Calculated properties

HSEsol run on MgTiTeO₆ (P312, #149) (remark: doubtful) finished: hole mass (harmonic mean over directions) = 2.315 m_e
r2SCAN run on Cd₃ZnSeTe₃ (R3m, #160) finished: hole mass (harmonic mean over directions) = 0.238 m_e
OFR2 run on KBaBO₃ (C2/m, #12) (remark: doubtful) finished: hole mass (harmonic mean over directions) = 3.676 m_e
HSE06 run on RbSnInBr₆ (P312, #149) (remark: doubtful) finished: hole mass (harmonic mean over directions) = 6.254 m_e
rVV10 run on TiZr2S3Se3 (P3m1) (remark: doubtful: the gap is so narrow that the bands may be inverted) finished: hole mass (harmonic mean over directions) = 0.178 m_e
r2SCAN run on Y₄Cu₄O₄SSe₃ (P4mm, #99) finished: hole mass (harmonic mean over directions) = 0.716 m_e
PBEsol run on PbGe₃Se₂Te₂ (Cm, #8) (remark: doubtful) finished: hole mass (harmonic mean over directions) = 0.085 m_e
PBEsol+D4 run on Mg4CdSe5 (R3m) finished: hole mass (harmonic mean over directions) = 0.445 m_e
TASK run on Mg₄BiPN₆ (Cm, #8) (remark: doubtful) finished: hole mass (harmonic mean over directions) = 1.698 m_e
HSE06 run on RbAuSeSO₈ (P1, #1) finished: hole mass (harmonic mean over directions) = 3.025 m_e, energy of mixing from RbAuS2O8 and RbAuSe2O8 in the P-1 structure = 2.396 meV/atom
r2SCAN run on Rb₂NaIrCl₆ (I4/m, #87) (remark: doubtful) finished: hole mass (harmonic mean over directions) = 2.437 m_e
r2SCAN run on Cs4AgAuPAs (Cm) finished: hole mass (harmonic mean over directions) = 1.071 m_e, highest zone-centre vibration of the computed cell = 285.9 cm⁻¹, energy of mixing from Cs4Ag2PAs and Cs4Au2PAs in the Amm2 structure = -0.628 meV/atom